DFT results

We ran rev-vdW-DF2 on NaGaSSe (P3m1) and found that its E_form is -0.2 eV per atom.
When ScY2Ga2N5 (Imm2) (on the lattice of ScIn2Ga2N5) is calculated with vdW-DF-C09, the computed bandgap is 1.2 eV.
We ran PET-MAD-S 1.6+D3(BJ) (machine-learned potential) on MgY2Te4 (R-3m) and found that its E_form is -1.5 eV per atom.
We ran r²SCAN on NbV2Ge6 (C222) and found that its E_form is -0.2 eV per atom.
We ran MACE-MPA-0 (machine-learned potential) on Sn6SSeTe4 (Cm) and found that its compression modulus is 10 GPa.
We ran r²SCAN on BaZrPbO5 (C2/c) (+1% biaxial strain in the (100) plane) and found that its cell volume per atom is 17 A^3/atom.
When Ti3TaCo4Si4 (Pmm2) is calculated with MACE-MPA-0 (machine-learned potential), the compression modulus is 184 GPa.
When Fe2MnB2 (P4/mbm) is calculated with PBEsol, the modulus of rigidity (Hill average) is 139.1 GPa, the E_Hill is 351.9 GPa, the elastic constant C11 is 463.3 GPa, the elastic constant C12 is 207.0 GPa, the elastic constant C13 is 183.9 GPa and the elastic constant C33 is 268.4 GPa.
We ran MACE-MPA-0 (machine-learned potential) on B2SbAs (P-4m2) and found that its elastic constant C44 is 84.89 GPa, its isotropic Poisson ratio (VRH) is 0.307, its Vickers hardness H_V from an empirical formula is 9.596 GPa, its longitudinal wave speed c_L in a polycrystal is 6.375 km/s, its shear sound speed (polycrystalline) is 3.361 km/s and its elastic Debye temperature θ_D is 443.0 K.
We ran HSE06 on Li2Ni2TeO6 (C2/m) (remark: not the ground state; doubtful: it includes the strain energy of another functional's geometry) and found that its E_form is -1.5 eV per atom.
When BaSi7P10 (P1) (+1.6% biaxial strain in the (001) plane, other dimensions held) is calculated with r²SCAN (remark: doubtful), the hole eff. mass (directional harmonic avg.) is 1.331 m₀.
When CrMn2Ir (Fm-3m) is calculated with PET-OMat-S (machine-learned potential) (remark: doubtful: the cell is unstable against strain in DFT), the modulus of rigidity (Hill average) is 67.73 GPa, the E_Hill is 181.4 GPa, the elastic constant C11 is 228.0 GPa, the elastic constant C12 is 168.6 GPa, the elastic constant C44 is 116.5 GPa and the isotropic Poisson ratio (VRH) is 0.340.
When Nb8V (I4/mmm) is calculated with PET-MAD-S 1.6 (machine-learned potential), the elastic constant C44 is 7.67 GPa, the isotropic Poisson ratio (VRH) is 0.437, the longitudinal wave speed c_L in a polycrystal is 4.098 km/s, the shear sound speed (polycrystalline) is 1.367 km/s and the elastic Debye temperature θ_D is 177.6 K.
We ran SCAN+rVV10 on Pt2Li (Fd-3m) and found that its E_form is -0.5 eV per atom.
When NaPbTiBiO6 (F-43m) is calculated with rMS-RPBEl (remark: doubtful), the hole eff. mass (directional harmonic avg.) is 1.675 m₀.
When TaMo2Se2Te4 (P3m1) is calculated with r²SCAN+rVV10, the electronic density of states near the Fermi level (within about 0.2 eV) is 0.428 states/eV per atom.